Within MACE-MPA-0 (machine-learned potential), tetragonal TiAg2Au (I4/mmm) is found to have a volume of 17.2 Å³/atom.